* CdSb2S4 [C2/m]: a fit to the RPA's screening (on r²SCAN's bands) inverse range of the screening 1.23 Å⁻¹
* Ac(CN2)Cl [P21/m]: r²SCAN+rVV10 density 5.87 g/cm³, energy above competing phases -84 meV/atom, cohesive energy 6.06 eV/atom